First-principles data

Compound  Case  Functional  Remark  Result
surface reaction MoN(CO)2_ads → MoN(CO)_ads + CO_ads over Mo(110)  -  rev-vdW-DF2  this method puts whole depositions too far uphill  reaction energy with each species adsorbed separately 0.28 eV
bare Ru(0001)  reaction RuO4 → RuO3* + O* at a full inhibitor layer of isopropanol (bound by iPrOH → C3H7O* + ½ H2; 3.8 per nm²), less one molecule per cell,, 1.57 nm² cell  rev-vdW-DF2//r²SCAN+rVV10  not checked against measurements; its electronic state is in doubt  ΔE, separated reactants → adsorbed products -4.78 eV